crystal; system; functional; remark; result
decomposition of SiH3N(CH3)2* to SiH2N(CH3)2* + H* over silicon-terminated TaSi2(10-12) with preadsorbed chlorine (7.9 atoms/nm²); slab area 1.53 × 10⁻¹⁴ cm² per cell; harmonic transition-state theory on RPBE//rev-vdW-DF2; "the layer has a lower arrangement that the search missed; the surface itself rearranges; the layer rearranges into a higher form than its reference, and a lower one may exist; may include a further rebuilding of the surface; any barrier to entering the layer is left out; may be too fast, as any rise to the separated fragments isn't counted"; base-10 logarithm of the reaction probability per incident gas molecule at 300 °C, if not blocked by the layer -18.2
reaction RhCp(CO)2* → Rh(CO)2* + (Cp)* on Rh(211) precovered with 11.2 H per nm²; slab area 1.78 × 10⁻¹⁴ cm² per cell; harmonic transition-state theory on r2SCAN+rVV10//rev-vdW-DF2; "the same calculation in rev-vdW-DF2 missed its lab check on clean surfaces' barriers; only an estimate, as no saddle converged; the slab's lower magnetic state isn't used; may be too fast, as any rise to the separated fragments isn't counted"; base-10 logarithm of the reaction probability per incident gas molecule at 300 °C, if not blocked by the layer 0.0
the reaction MoCp2Cl2* → MoCp2Cl* + Cl* on Mo(110) precovered with 11.4 Si per nm²; 1.75 nm² cell; harmonic transition-state theory on rev-vdW-DF2; "this method missed its lab check on clean surfaces' barriers; may be too fast, as any rise to the separated fragments isn't counted"; log10 of the reactive uptake coefficient per gas-surface collision at T = 300 °C 0.0
reaction Ni(iPr-amd)2* → Ni(iPr-amd)* + iPr-amd* on Al/Ni-terminated NiAl(110) precovered with 2.4 CH3 per nm²; 1.64 nm² cell, iPr-amd: N,N'-diisopropylacetamidinate; harmonic transition-state theory on r2SCAN+rVV10//rev-vdW-DF2; "the same calculation in rev-vdW-DF2 missed its lab check on clean surfaces' barriers; any barrier to entering the layer is left out; only an estimate, as no saddle converged; may be too fast, as any rise to the separated fragments isn't counted"; base-10 logarithm of the reaction probability per incident gas molecule at 300 °C, if not blocked by the layer 0.0
CH3CH(CH3)OH* → CH3C(CH3)OH* + H* on Ir(111) at an hfac precoverage of 1.9 nm⁻²; 1.61 nm² cell, hfac: hexafluoroacetylacetonate; harmonic transition-state theory on r2SCAN+rVV10//rev-vdW-DF2; "the same calculation in rev-vdW-DF2 missed its lab check on clean surfaces' barriers; the barrier may be too low, as DFT didn't follow the whole path; any barrier to entering the layer is left out; may be too fast, as any rise to the separated fragments isn't counted"; base-10 logarithm of the reaction probability per incident gas molecule at 300 °C, if not blocked by the layer 0.0
Si3H8* → SiH3SiH2SiH2* + H* on Si-terminated HfSi(210) (b < c < a); -; harmonic transition-state theory on RPBE//rev-vdW-DF2; -; log10 of the reactive uptake coefficient per gas-surface collision at T = 300 °C -0.2
reaction Ru(hfac)2(CO)2* → Ru(CF3C(O)CC(CF3)O)(hfac)(CO)2* + H* on Ru(0001) precovered with 0.6 hfac per nm²; 1.59 nm² cell, hfac: hexafluoroacetylacetonate; harmonic transition-state theory on RPBE//rev-vdW-DF2; "any barrier to entering the layer is left out; may be too fast, as any rise to the separated fragments isn't counted"; base-10 logarithm of the reaction probability per incident gas molecule at 300 °C, if not blocked by the layer -30.3
reaction CoCp(CO)2* → Co(CO)2* + (Cp)* on Si-terminated CoSi2(111) precovered with 3.4 (Cp) per nm²; slab area 1.49 × 10⁻¹⁴ cm² per cell; harmonic transition-state theory on RPBE//rev-vdW-DF2; "the barrier may be far too high, as the path may not begin at the reactant's lowest pose; the layer rearranges into a higher form than its reference, and a lower one may exist; the search may have missed a lower arrangement of the layer; DFT didn't follow the whole path; may be too fast, as any rise to the separated fragments isn't counted"; base-10 logarithm of the reaction probability per incident gas molecule at 300 °C, if not blocked by the layer -33.8
reaction Ni(CH2CHCH2)(Cp)* → Ni(CH2CHCH2)* + (Cp)* on Ni/Si-terminated NiSi(111) precovered with 4.3 I per nm²; slab area 1.16 × 10⁻¹⁴ cm² per cell; harmonic transition-state theory on rev-vdW-DF2; "this method missed its lab check on clean surfaces' barriers; the layer rearranges into a higher form than its reference, and a lower one may exist; any barrier to entering the layer is left out; DFT didn't follow the whole path; may be too fast, as any rise to the separated fragments isn't counted"; base-10 logarithm of the reaction probability per incident gas molecule at 300 °C, if not blocked by the layer -4.4
WBr5* → WBr4* + Br* on H-precovered, Si-terminated tetragonal WSi2(112) (7.2 H/nm²); slab area 1.24 × 10⁻¹⁴ cm² per cell; harmonic transition-state theory on optB88-vdW//rev-vdW-DF2; "the same calculation in rev-vdW-DF2 missed its lab check on clean surfaces' barriers; the layer rearranges into a higher form than its reference, and a lower one may exist; any barrier to entering the layer is left out; may be too fast, as any rise to the separated fragments isn't counted"; base-10 logarithm of the reaction probability per incident gas molecule at 300 °C, if not blocked by the layer 0.0
the reaction CH3CHCH2* → CH2CHCH2* + H* on Si-terminated IrSi(011) (axes b < a < c) precovered with 5.1 Cl per nm²; 1.57 nm² cell; harmonic transition-state theory on rev-vdW-DF2; "this method missed its lab check on clean surfaces' barriers; the layer rearranges into a higher form than its reference, and a lower one may exist; any barrier to entering the layer is left out"; base-10 logarithm of the reaction probability per incident gas molecule at 300 °C, if not blocked by the layer -3.6
decomposition of Al(CH3)2Cl* to Al(CH3)2* + Cl* over aluminum-terminated Al3Ta(110) with preadsorbed bromine (7.2 atoms/nm²); slab area 1.4 × 10⁻¹⁴ cm² per cell; harmonic transition-state theory on optB88-vdW//rev-vdW-DF2; "the same calculation in rev-vdW-DF2 missed its lab check on clean surfaces' barriers; the layer has a lower arrangement that the search missed; the surface itself rearranges; counts from the reactant's rearranged layer; may include a further rebuilding of the surface; any barrier to entering the layer is left out; may be too fast, as any rise to the separated fragments isn't counted"; base-10 logarithm of the reaction probability per incident gas molecule at 300 °C, if not blocked by the layer -4.6